Hf3TiTe8 [R-3m], sheet, 3 layers
functional: vdW-DF3-opt2
calculated VBM–CBM gap: 0.00 eV

trigonal Ti6N2O [P-31m], neutral N vacancy, 27-atom cell, chemical potentials of the pure elements
functional: DFT-LDA
remark: doubtful: it includes the strain energy of another functional's geometry
ΔEf: 5.40 eV

monoclinic MgCdZn4O6 [C2/m]
functional: MACE-MPA-0 (machine-learned potential)
ΔEf: -1.59 eV per atom

monoclinic SbTe5 [P2/m], In atom occupying a Sb lattice site, substitution level 1/4
functional: MS-B86bl
electronic density of states near the Fermi level (within about 0.4 eV): 0.424 states/eV per atom

Ba2MgSi2O7 [P-421m]
functional: DFT (PBEsol)
calculated VBM–CBM gap: 4.60 eV
measured: Ba2MgSi2O7 (phase not stated): band gap 7.44 eV (approximate, host of Eu-doped phosphor, photoluminescence excitation)

trigonal RuNi3Cu2 [P3m1], (11-20) facet, slab thickness = 6.3 Å
functional: r2SCAN meta-GGA
total magnetic moment per atom: 0.52 μB per atom

SrCaAgBi [F-43m], neutral Bi-on-Ca antisite, 32-atom cell
functional: r2SCAN meta-GGA
remark: doubtful
net spin magnetization integrated over the cell: 1.086 μ_B

Sr3MgIn2, (110)-oriented slab, ~9 Å thick, outermost In replaced by Cd
functional: r2SCAN meta-GGA
calculated VBM–CBM gap: 0.00 eV

triclinic VIr8Ni2 [P-1], Cu atom occupying an Ir lattice site (site 4 of 4), substitution level 1/24
functional: DFT (PBEsol)
electronic density of states near the Fermi level (within about 0.4 eV): 0.983 states/eV per atom

orthorhombic BeGePAs [I2_12_12_1], neutral Be-on-As antisite defect, 64-atom host supercell
functional: r²SCAN+D3(BJ)-ATM
net spin magnetization integrated over the cell: 1 μ_B
largest atomic spin magnetic moment: 0.180 μ_B

alpha-vanadium(V) oxide, Cu atom occupying a vanadium lattice site, substitution level 1/8
functional: HSE06 hybrid DFT
net spin magnetization integrated over the cell: 2 μ_B

tetragonal MgLa6Sn [P4/mmm]
functional: DFT (PBEsol)
electronic density of states near the Fermi level (within about 0.4 eV): 1.274 states/eV per atom

tetragonal ZrRhAu [I4mm]
functional: DFT (PBEsol)
electronic density of states near the Fermi level (within about 0.4 eV): 0.587 states/eV per atom

AcOH [F-43m], (110) surface, 6.2 Å film
functional: r2SCAN meta-GGA
VBM depth below vacuum: 4.16 eV

hexagonal ScAuGa [P-6m2], Si atom occupying a Ga lattice site, substitution level 1/12
functional: r2SCAN meta-GGA
unit cell dimension a: 4.393 Å
unit cell dimension c: 6.544 Å
average nearest-neighbor distance at the 10-coordinate dopant site: 2.854 Å
ΔV/V (per-atom volumes): -0.360 %

Mn4AlGe [Pmc21], Sn substituting for Al, 1 in 4
functional: r2SCAN meta-GGA
remark: doubtful: the cells may differ in a second way, such as a distortion that only some of them made, so their differences needn't come from the stated change
electronic density of states near the Fermi level (within about 0.4 eV): 0.567 states/eV per atom
spin polarisation near the Fermi level: -30.62 %
net spin magnetization integrated over the cell: 55.19 μ_B
largest atomic spin magnetic moment: 3.668 μ_B